DFT results

According to rev-vdW-DF2, 4L-MoS₂ (AbA CaC AcA CbC) (sites lettered from the bottom, anions in capitals) (remark: not checked against measurements) has an atom-averaged electrostatic potential of layer 2 minus that of layer 1 (counting from the bottom) of 69.9 mV, an atom-averaged electrostatic potential of layer 3 minus that of layer 2 (counting from the bottom) of 0.0 mV and an atom-averaged electrostatic potential of layer 4 minus that of layer 3 (counting from the bottom) of -69.9 mV.